- monoclinic Sc<sub>2</sub>YLuO<sub>6</sub> (Pm, #6): PBE (remark: doubtful) average distance from each atom to its closest neighbor 2.100 angstrom, lattice parameter a 6.130 angstrom, lattice constant c 6.571 angstrom